Calculated properties

The band of the Si-H stretch of SiH bonded to three Si (one mode per cell) at the reacting site before the step H* + Cl* → HCl(g) (at neighbouring atoms of two dimers in one row (Si-H and Ge-Cl)) on otherwise unpassivated Si(001)-2×1 surface (2.4 nm² cell) was studied in PBEsol, where its harmonic frequency equals 2107 cm⁻¹.
Within PBEsol, the band of the Si-O stretch of O bonded to Hf and Si (mixed with the Hf-O stretch of O bonded to Hf and Si; one mode per cell) at the reacting site before the step O-HfCl3* + H2O → O-HfCl2(OH)* + HCl (earlier: HfCl4 binds at O-H and loses Cl as HCl) on OH-terminated α-cristobalite SiO$_{2}$(101) with 4.9 single Si-OH groups per nm² (1.6 nm² cell) (remark: such values missed their lab check in r2SCAN+rVV10) is found to have a harmonic frequency of 1008 cm⁻¹.